Computed values

beta-trisilicon tetranitride, Nb substitutional on Si (Nb_{Si}) | HSE06 (remark: this charge state isn't settled) | r_min(Nb–N), charge state q = -2: 2.00 Å | displacement of Nb from the lattice site in charge state -2: 0.43 Å | r_min(Nb–N), charge state q = -4: 1.79 Å | displacement of Nb from the lattice site in charge state -4: 0.79 Å
ordered In₀.₁₂₅Al₀.₈₇₅N (space group Cm, #8), Nb substitutional on In (Nb_{In}), alloy with ordered site occupancies | DD-RSH-CAM | r_min(Nb–N), charge state q = +2: 1.92 Å | displacement of Nb from the lattice site in charge state +2: 0.04 Å | r_min(Nb–N), charge state q = +1: 1.96 Å | displacement of Nb from the lattice site in charge state +1: 0.10 Å | r_min(Nb–N), charge state q = 0: 2.04 Å | displacement of Nb from the lattice site in charge state 0: 0.23 Å
wurtzite GaN (space group P63mc), Nb on Ga's site | r²SCAN | r_min(Nb–N), charge state q = +2: 1.96 Å | displacement of Nb from the lattice site in charge state +2: 0.04 Å | r_min(Nb–N), charge state q = +1: 1.99 Å | displacement of Nb from the lattice site in charge state +1: 0.11 Å | r_min(Nb–N), charge state q = 0: 2.07 Å | displacement of Nb from the lattice site in charge state 0: 0.18 Å